Calculated properties

Compound; Symmetry; System; Functional; Remark; Result
Ca₂Ba₃Si₂N₆; C2/c, no. 15; electron carriers; HSE06 with spin–orbit coupling; -; Seebeck coefficient at 600 K (doping 1e+21 per cm³) -45 μV/K
BaSrGe; Pnma; holes; r2SCAN with spin–orbit coupling; The undoped crystal's own electrons and holes change the coefficient by 10 μV/K or more up to 10¹⁸ per cm³ at 300 K, up to 10¹⁹ at 600 K and up to 10²⁰ at 900 K, and the second set's often at heavier doping and lower temperature too. Those values, of which some even have their sign reversed, hang on the gap, and on giving electrons and holes the same relaxation time. r2SCAN usually makes a gap too narrow. HSE06 gives these bands a gap of 0.36 eV; Seebeck coefficient at 600 K (doping 1e+21 per cm³) 67 μV/K
KNOF₂; Pnma, no. 62; positive charge carriers (holes); HSE06 with spin–orbit coupling; The holes are so heavy that they may hop rather than move in bands, which the calculation assumes; "Seebeck coefficient at 600 K (doping 1e+18 per cm³) 898 μV/K; Seebeck coefficient at 600 K (doping 1e+19 per cm³) 699 μV/K; Seebeck coefficient at 600 K (doping 1e+20 per cm³) 500 μV/K; Seebeck coefficient at 600 K (doping 1e+21 per cm³) 300 μV/K"
alpha-PbO2-type SnO2; Pbcn; holes; HSE06 with spin–orbit coupling; -; "Seebeck coefficient at 600 K (doping 1e+18 per cm³) 902 μV/K; Seebeck coefficient at 600 K (doping 1e+19 per cm³) 703 μV/K; Seebeck coefficient at 600 K (doping 1e+20 per cm³) 505 μV/K; Seebeck coefficient at 600 K (doping 1e+21 per cm³) 308 μV/K"
Ba2Ni3O8; C2/m; holes; HSE06 with spin–orbit coupling; -; "Seebeck coefficient at 600 K (doping 1e+18 per cm³) 774 μV/K; Seebeck coefficient at 600 K (doping 1e+19 per cm³) 575 μV/K; Seebeck coefficient at 600 K (doping 1e+20 per cm³) 377 μV/K; Seebeck coefficient at 600 K (doping 1e+21 per cm³) 181 μV/K"
ZrP₂; Pnma, no. 62; positive charge carriers (holes); r2SCAN with spin–orbit coupling; The undoped crystal's own electrons and holes change the coefficient by 10 μV/K or more up to 10²¹ per cm³ at 300 K, up to 10²¹ at 600 K and up to 10²¹ at 900 K, and the second set's often at heavier doping and lower temperature too. Those values, of which some even have their sign reversed, hang on the overlap, and on giving electrons and holes the same relaxation time. r2SCAN can close a real gap. HSE06 gives these bands no gap; "Seebeck coefficient at 600 K (doping 1e+18 per cm³) -8 μV/K; Seebeck coefficient at 600 K (doping 1e+19 per cm³) -8 μV/K"
GeAs₄Te₇; P3̄m1, no. 164; electron carriers; r2SCAN with spin–orbit coupling; The undoped crystal's own electrons and holes change the coefficient by 10 μV/K or more up to 10¹⁸ per cm³ at 300 K, up to 10¹⁹ at 600 K and up to 10²⁰ at 900 K, and the second set's often at heavier doping and lower temperature too. Those values, of which some even have their sign reversed, hang on the gap, and on giving electrons and holes the same relaxation time. r2SCAN usually makes a gap too narrow; "Seebeck coefficient at 600 K (doping 1e+18 per cm³) 17 μV/K; Seebeck coefficient at 600 K (doping 1e+19 per cm³) -104 μV/K"
BaSb₂B₄O₁₂; C2/c, no. 15; electron carriers; r2SCAN with spin–orbit coupling; -; Seebeck coefficient at 600 K (doping 1e+21 per cm³) -40 μV/K
Ir₄Si₅; P2₁/m, no. 11; electron carriers; HSE06 with spin–orbit coupling; -; Seebeck coefficient at 600 K (doping 1e+21 per cm³) -1 μV/K
LiH₂C₅O₄; P1̄, no. 2; positive charge carriers (holes); HSE06 with spin–orbit coupling; The holes are so heavy that they may hop rather than move in bands, which the calculation assumes; "Seebeck coefficient at 600 K (doping 1e+18 per cm³) 775 μV/K; Seebeck coefficient at 600 K (doping 1e+19 per cm³) 576 μV/K; Seebeck coefficient at 600 K (doping 1e+20 per cm³) 378 μV/K; Seebeck coefficient at 600 K (doping 1e+21 per cm³) 175 μV/K"
ZnC₄O₄·2H₂O; C2/c, no. 15; positive charge carriers (holes); HSE06 with spin–orbit coupling; The holes are so heavy that they may hop rather than move in bands, which the calculation assumes; "Seebeck coefficient at 600 K (doping 1e+18 per cm³) 803 μV/K; Seebeck coefficient at 600 K (doping 1e+19 per cm³) 604 μV/K; Seebeck coefficient at 600 K (doping 1e+20 per cm³) 406 μV/K; Seebeck coefficient at 600 K (doping 1e+21 per cm³) 208 μV/K"
CdMg₄Se₅; P3m1, no. 156; positive charge carriers (holes); HSE06 with spin–orbit coupling; -; "Seebeck coefficient at 600 K (doping 1e+18 per cm³) 490 μV/K; Seebeck coefficient at 600 K (doping 1e+19 per cm³) 297 μV/K; Seebeck coefficient at 600 K (doping 1e+20 per cm³) 146 μV/K; Seebeck coefficient at 600 K (doping 1e+21 per cm³) 51 μV/K"
Mo₂ScTlO₈; P3̄m1, no. 164; positive charge carriers (holes); HSE06 with spin–orbit coupling; -; "Seebeck coefficient at 600 K (doping 1e+18 per cm³) 744 μV/K; Seebeck coefficient at 600 K (doping 1e+19 per cm³) 545 μV/K; Seebeck coefficient at 600 K (doping 1e+20 per cm³) 348 μV/K; Seebeck coefficient at 600 K (doping 1e+21 per cm³) 157 μV/K"
ZnH₂C₄O₄; C2/c, no. 15; positive charge carriers (holes); HSE06 with spin–orbit coupling; -; Seebeck coefficient at 600 K (doping 1e+21 per cm³) 212 μV/K
nevskite (BiSe); -; electron carriers; HSE06 with spin–orbit coupling; -; Seebeck coefficient at 600 K (doping 1e+21 per cm³) -42 μV/K
SnCdCuAgSe₄; I4̄, no. 82; positive charge carriers (holes); HSE06 with spin–orbit coupling; -; "Seebeck coefficient at 600 K (doping 1e+18 per cm³) 585 μV/K; Seebeck coefficient at 600 K (doping 1e+19 per cm³) 410 μV/K; Seebeck coefficient at 600 K (doping 1e+20 per cm³) 230 μV/K; Seebeck coefficient at 600 K (doping 1e+21 per cm³) 101 μV/K"
Al₃LuC₃; P6₃/mmc, no. 194; positive charge carriers (holes); HSE06 with spin–orbit coupling; -; Seebeck coefficient at 600 K (doping 1e+21 per cm³) 62 μV/K
InGaAlSb3; Imm2; holes; r2SCAN with spin–orbit coupling; The undoped crystal's own electrons and holes change the coefficient by 10 μV/K or more up to 10¹⁸ per cm³ at 600 K and up to 10¹⁹ at 900 K, and the second set's often at heavier doping and lower temperature too. Those values, of which some even have their sign reversed, hang on the gap, and on giving electrons and holes the same relaxation time. r2SCAN usually makes a gap too narrow. HSE06 gives these bands a gap of 0.72 eV; Seebeck coefficient at 600 K (doping 1e+21 per cm³) 51 μV/K
GeAsSe; C2/m, no. 12; positive charge carriers (holes); HSE06 with spin–orbit coupling; -; "Seebeck coefficient at 600 K (doping 1e+18 per cm³) 600 μV/K; Seebeck coefficient at 600 K (doping 1e+19 per cm³) 403 μV/K; Seebeck coefficient at 600 K (doping 1e+20 per cm³) 214 μV/K; Seebeck coefficient at 600 K (doping 1e+21 per cm³) 71 μV/K"
Os₃MgB₄; Cmcm, no. 63; positive charge carriers (holes); r2SCAN with spin–orbit coupling; The undoped crystal's own electrons and holes change the coefficient by 10 μV/K or more up to 10²¹ per cm³ at 300 K, up to 10²¹ at 600 K and up to 10²¹ at 900 K, and the second set's often at heavier doping and lower temperature too. Those values, of which some even have their sign reversed, hang on the overlap, and on giving electrons and holes the same relaxation time. r2SCAN can close a real gap. HSE06 gives these bands no gap; "Seebeck coefficient at 600 K (doping 1e+20 per cm³) 0 μV/K; Seebeck coefficient at 600 K (doping 1e+21 per cm³) -4 μV/K"
Bi₄As₂S₃; P3̄m1, no. 164; electron carriers; r2SCAN with spin–orbit coupling; The undoped crystal's own electrons and holes change the coefficient by 10 μV/K or more up to 10¹⁹ per cm³ at 300 K, up to 10²⁰ at 600 K and up to 10²⁰ at 900 K, and the second set's often at heavier doping and lower temperature too. Those values, of which some even have their sign reversed, hang on the gap, and on giving electrons and holes the same relaxation time. r2SCAN usually makes a gap too narrow. HSE06 gives these bands a gap of 0.10 eV; "Seebeck coefficient at 600 K (doping 1e+18 per cm³) 41 μV/K; Seebeck coefficient at 600 K (doping 1e+19 per cm³) 13 μV/K"
Al₂Cu₂TeS₃; C2, no. 5; positive charge carriers (holes); HSE06 with spin–orbit coupling; -; "Seebeck coefficient at 600 K (doping 1e+18 per cm³) 729 μV/K; Seebeck coefficient at 600 K (doping 1e+19 per cm³) 531 μV/K; Seebeck coefficient at 600 K (doping 1e+20 per cm³) 339 μV/K; Seebeck coefficient at 600 K (doping 1e+21 per cm³) 166 μV/K"
ZnO; P3m1, no. 156; electron carriers; HSE06 with spin–orbit coupling; -; Seebeck coefficient at 600 K (doping 1e+18 per cm³) -405 μV/K
Y₂S₃O₁₂; R3̄c, no. 167; electron carriers; HSE06 with spin–orbit coupling; The electrons are so heavy that they may hop rather than move in bands, which the calculation assumes; "Seebeck coefficient at 600 K (doping 1e+18 per cm³) -787 μV/K; Seebeck coefficient at 600 K (doping 1e+19 per cm³) -589 μV/K; Seebeck coefficient at 600 K (doping 1e+20 per cm³) -392 μV/K; Seebeck coefficient at 600 K (doping 1e+21 per cm³) -207 μV/K"
NiRb₂F₆; Fm3̄m, no. 225; positive charge carriers (holes); HSE06 with spin–orbit coupling; The holes are so heavy that they may hop rather than move in bands, which the calculation assumes; "Seebeck coefficient at 600 K (doping 1e+18 per cm³) 916 μV/K; Seebeck coefficient at 600 K (doping 1e+19 per cm³) 717 μV/K; Seebeck coefficient at 600 K (doping 1e+20 per cm³) 519 μV/K; Seebeck coefficient at 600 K (doping 1e+21 per cm³) 320 μV/K"
LaHBr2; P63/mmc; holes; HSE06 with spin–orbit coupling; -; "Seebeck coefficient at 600 K (doping 1e+18 per cm³) 708 μV/K; Seebeck coefficient at 600 K (doping 1e+19 per cm³) 510 μV/K; Seebeck coefficient at 600 K (doping 1e+20 per cm³) 314 μV/K; Seebeck coefficient at 600 K (doping 1e+21 per cm³) 140 μV/K"
SnSiP₃; Pnma, no. 62; positive charge carriers (holes); HSE06 with spin–orbit coupling; -; Seebeck coefficient at 600 K (doping 1e+21 per cm³) -5 μV/K
Ca₃BO₃P; P6₃/mmc, no. 194; positive charge carriers (holes); HSE06 with spin–orbit coupling; -; "Seebeck coefficient at 600 K (doping 1e+18 per cm³) 832 μV/K; Seebeck coefficient at 600 K (doping 1e+19 per cm³) 634 μV/K; Seebeck coefficient at 600 K (doping 1e+20 per cm³) 435 μV/K; Seebeck coefficient at 600 K (doping 1e+21 per cm³) 237 μV/K"
HfMgF₆; R3̄, no. 148; electron carriers; HSE06 with spin–orbit coupling; -; "Seebeck coefficient at 600 K (doping 1e+18 per cm³) -664 μV/K; Seebeck coefficient at 600 K (doping 1e+19 per cm³) -467 μV/K; Seebeck coefficient at 600 K (doping 1e+20 per cm³) -281 μV/K; Seebeck coefficient at 600 K (doping 1e+21 per cm³) -152 μV/K"